Q: What does r²SCAN with a full core hole give for an O atom (neighbours Ga at 1.82 Å (which has 4 O), Ga at 1.95 Å (4 O), Zn at 1.99 Å (4 O)) in amorphous Ga-Zn mixed oxide with a molar Ga-to-Zn ratio of 5:1 (defect-free quenched configuration #6, spectral broadening 1 eV, measured ZnO peak used as the energy calibration standard) (remark: such values missed their lab check; a learned potential made the glass)?
A: The oxygen K-edge absorption peak energy (5th of 5 peaks) is 546.6 eV.

Task: estimate the r²SCAN with a full core hole result for an O atom (neighbours Zn at 1.95 Å (which has 4 O), Zn at 1.96 Å (4 O), Ga at 1.98 Å (5 O), Zn at 2.09 Å (5 O)) in amorphous In-Ga-Zn-O (In:Ga:Zn = 2:1:3) (defect-free quenched configuration #7, spectral broadening 1 eV, measured ZnO peak used as the energy calibration standard) (remark: such values missed their lab check; a learned potential made the glass).
Answer: oxygen K-edge absorption peak energy (5th of 6 peaks) 540.4 eV and oxygen K-edge absorption peak energy (6th of 6 peaks) 543.5 eV

Q: What does r²SCAN with half a core hole give for an O atom (neighbours Zn at 1.88 Å (which has 4 O), Zn at 1.93 Å (4 O), In at 2.07 Å (5 O); 3.32 Å from the defect) at an O vacancy (charge 0; the missing O was bonded to 3 In; nearest metals In at 1.8 Å, In at 1.9 Å, In at 2.3 Å, Zn at 3.1 Å and Zn at 3.2 Å) in amorphous In-Zn mixed oxide with a molar In-to-Zn ratio of 1:5 (broadening of 1 eV, energy axis shifted so the ZnO peak matches experiment) (remark: such values missed their lab check; a learned potential made the glass)?
A: The oxygen K-edge absorption peak energy (5th of 5 peaks) is 546.5 eV.

Task: estimate the r²SCAN with half a core hole result for an O atom (neighbours Zn at 1.89 Å (which has 3 O), Zn at 2.06 Å (4 O), Zn at 2.06 Å (4 O), In at 2.25 Å (5 O); 1.57 Å from the defect) at an O vacancy (charge +2; the missing O was bonded to 1 In and 3 Zn; nearest metals Zn at 2.1 Å, Zn at 2.1 Å, In at 2.5 Å, Zn at 2.8 Å and In at 3.3 Å) in amorphous In-Zn oxide (In:Zn = 1:3) (1 eV broadening, energy scale calibrated to ZnO's measured peak) (remark: such values missed their lab check; a learned potential made the glass).
Answer: oxygen K-edge absorption peak energy (5th of 5 peaks) 547.2 eV

Task: estimate the r²SCAN with a full core hole result for an O atom (neighbours In at 2.08 Å (which has 6 O), In at 2.22 Å (6 O), Zn at 2.25 Å (5 O), In at 2.27 Å (6 O)) in amorphous In-Zn oxide (In:Zn = 5:1) (defect-free, quenched sample 2, 1 eV broadening, energy scale calibrated to ZnO's measured peak) (remark: such values missed their lab check; a learned potential made the glass).
Answer: oxygen K-edge absorption peak energy (5th of 5 peaks) 543.7 eV

Task: estimate the r²SCAN with half a core hole result for an O atom (neighbours Ga at 1.91 Å (which has 5 O), In at 2.07 Å (5 O), In at 2.12 Å (5 O); 2.42 Å from the defect) at an O vacancy (charge +2; the missing O was bonded to 3 In and 1 Zn; nearest metals In at 2.2 Å, In at 2.3 Å, In at 2.6 Å, Zn at 2.7 Å and Ga at 3.1 Å) in a-InGaZnO$_4$ (cooling rate 3 K/ps) (broadening of 1 eV, energy axis shifted so the ZnO peak matches experiment) (remark: such values missed their lab check; a learned potential made the glass).
Answer: oxygen K-edge absorption peak energy (5th of 5 peaks) 546.7 eV

Q: What does r²SCAN with a full core hole give for an O atom (neighbours In at 2.06 Å (which has 5 O), In at 2.09 Å (4 O), In at 2.14 Å (6 O); 3.53 Å from the defect) at an O vacancy (charge +2; the missing O was bonded to 3 In; nearest metals In at 2.5 Å, In at 2.6 Å, In at 2.9 Å, Ga at 3.1 Å and In at 3.2 Å) in amorphous In-Ga mixed oxide with a molar In-to-Ga ratio of 3:1 (broadening of 1 eV, energy axis shifted so the ZnO peak matches experiment) (remark: such values missed their lab check; a learned potential made the glass; includes a lasting rearrangement of the glass)?
A: The oxygen K-edge absorption peak energy (5th of 5 peaks) is 546.6 eV.